Simulation summary

When Ba₂O₆SnTc [P4/mmm] is calculated with DFT-HSE06, the net magnetic moment μ is 0.0 μ_B/atom.
We ran DFT-PBE on Rb6Pb2EuTe6 [R-3] and found that its net magnetic moment μ is 0.5 μ_B/atom.